According to r²SCAN+rVV10, orthorhombic FePt$_3$Ni$_4$ [Immm] has a D(E) averaged from about 0.2 eV below to about 0.2 eV above E$_F$ of 0.802 states/eV per atom, a DOS spin polarization near E$_F$ of -72.30 % and a largest atomic spin magnetic moment of 3.414 μ_B.